Computed values

Compound; Space group; System; Functional; Computed smallest direct gap [eV]
ordered In0.5Al0.5P0.25Sb0.75; Cm, monoclinic; (010) face, slab thickness = 4.4 Å; HSE06 hybrid DFT; 2.225
Ca2CdSbBi; Cmc21, orthorhombic; (100) face, slab thickness = 9.3 Å; N12; 0.315
CdIn2GeAs4; I-42m, tetragonal; -; EV93; 0.197
Au4Si; -; (110)-oriented slab, ~8 Å thick, outermost Au replaced by Cu; HISS+SOC; 0.357
PtTe; P42/mmc, tetragonal; (101) face, slab thickness = 13.6 Å; HISS; 1.236
KCN; Cc; (010) surface, 6.5 Å film; HSE12; 6.737
Zn2Ge3O8; -; (100)-oriented slab, thickness ≈ 10 Å, indices referred to the ordered cell; vdW-DF3-opt2; 2.533
LiTlHgTe2; C2/m, monoclinic; (110) face, slab thickness = 8.6 Å; HSE06 hybrid DFT; 1.962
NaLiBe2As2; P-3m1; (11-20) surface, 3.8 Å film; HSE06 hybrid DFT; 2.375
CsBeF3; P212121; (001) surface, 12.9 Å film; HISS; 9.266
thortveitite-type scandium pyrogermanate; C2/m, monoclinic; (110) face, slab thickness = 10.3 Å; HSEsol; 5.881
H2Cd2O3; P-3m1, trigonal; 2D sheet, thickness 1 layer; evGW0@r2SCAN; 3.269